DFT results

r²SCAN gives tantalum nitride (P-6m2, #187) (WC prototype, tensile loading in the [0001] direction at fixed hydrostatic pressure P = 8 GPa, other stresses relaxed, stress and strain referenced to equilibrium at P) (remark: past the first instability in r2SCAN) a shortest interatomic distance d(Ta–N) at the highest stress for pairs that were neighbours before straining of 2.51 Å and a d_max(Ta–N) at peak stress over pairs that are neighbors at zero strain of 2.51 Å. ωB97X-D3(BJ) predicts that gaseous Ta(NtBu)(NEtMe)2⁺ (singlet, rearranged, cation of: (tert-butylimido)bis(ethylmethylamido)tantalum) has a shortest tantalum–nitrogen distance of 1.749 Å.